Computed values

Crystal & Case & Theory & Ru-N(amino) bond length [Å] \\
\hline
[Ru(C2H8N2)3]³⁺ in aqueous solution & octahedral, doublet, ligand bound by 6 amine N; ligand, in any protonation state: ethylenediamine & B3LYP-D4/C-PCM with no outer waters & 2.122 \\